intermetallic Nb3VMo4 in P4/mmm, tetragonal; r²SCAN; D(E) averaged from about 0.2 eV below to about 0.2 eV above E_F: 0.611 states/eV per atom
intermetallic SrNiMn2 in R3m, rhombohedral; LAK (remark: not the ground state); D(E) averaged from about 0.2 eV below to about 0.2 eV above E_F: 0.442 states/eV per atom; mean magnitude of the group velocity on the Fermi surface: 4.397 10⁵ m/s; DOS spin polarization near E_F: -5.95 %; maximum local spin moment: 3.965 Bohr magnetons
Ta3Mo3Sb2 in R32, on the lattice of V3Mo3Sb2; GGA-PBEsol; D(E) averaged from about 0.2 eV below to about 0.2 eV above E_F: 0.462 states/eV per atom
intermetallic NbMoRhAl in P4mm, tetragonal; OFR2; D(E) averaged from about 0.2 eV below to about 0.2 eV above E_F: 0.851 states/eV per atom; mean magnitude of the group velocity on the Fermi surface: 2.898 10⁵ m/s
RhCu2Zn4 in I4/mmm, on the lattice of RhPt2Zn4; r²SCAN; D(E) averaged from about 0.2 eV below to about 0.2 eV above E_F: 0.296 states/eV per atom
vanadium iron antimonide VFeSb in P6_3/mmc, hexagonal, uniaxial strain ∥ [1-100]: +3%; HSE06; D(E) averaged from about 0.2 eV below to about 0.2 eV above E_F: 0.336 states/eV per atom
cadmium boride CdB in R-3m, rhombohedral, constrained to the MgB lattice; r²SCAN; D(E) averaged from about 0.2 eV below to about 0.2 eV above E_F: 0.234 states/eV per atom; mean magnitude of the group velocity on the Fermi surface: 9.979 10⁵ m/s; ħω_p (directional average): 8.223 eV; in-plane Drude plasma frequency: 8.350 eV; c-axis Drude plasma frequency: 7.963 eV; direction-averaged resistivity scaling figure of merit (ρ_0λ): 9.484 10⁻¹⁶ Ω m²
La4AsPCl4 in C2/m; rev-vdW-DF2; D(E) averaged from about 0.2 eV below to about 0.2 eV above E_F: 0.316 states/eV per atom
B2 HfNi in Pm-3m, cubic; LDA; D(E) averaged from about 0.2 eV below to about 0.2 eV above E_F: 0.881 states/eV per atom; mean magnitude of the group velocity on the Fermi surface: 5.036 10⁵ m/s
ordered MoGe0.5Si1.5 in C2, monoclinic, constrained to the Ti2GeSi3 lattice; LDA; D(E) averaged from about 0.2 eV below to about 0.2 eV above E_F: 0.147 states/eV per atom
intermetallic MoRu3 in Pmmn, orthorhombic; r²SCAN+D3(BJ)-ATM; D(E) averaged from about 0.2 eV below to about 0.2 eV above E_F: 0.933 states/eV per atom; relative energy E_rel (reference: P63/mmc structure): 18.84 meV per atom
intermetallic NbW2Au3 in P4/mmm, tetragonal, constrained to the NbW2Ir3 lattice; GGA-PBEsol; D(E) averaged from about 0.2 eV below to about 0.2 eV above E_F: 0.925 states/eV per atom; ħω_p (directional average): 6.717 eV; in-plane Drude plasma frequency: 7.366 eV; direction-averaged resistivity scaling figure of merit (ρ_0λ): 6.417 10⁻¹⁶ Ω m²; ρλ perpendicular to the c-axis: 5.105 10⁻¹⁶ Ω m²